At the DFT (r2SCAN) level, La<sub>3</sub>Pd<sub>6</sub>Sn<sub>5</sub> [Pmmn] shows a ρλ figure of merit along the worst transport axis of 49.4 ×10⁻¹⁶ Ω m².